AM05 gives TiNb2Ge (Cmcm) (remark: doubtful: it includes the strain energy of another functional's geometry) a heat of formation of -0.3 eV/atom.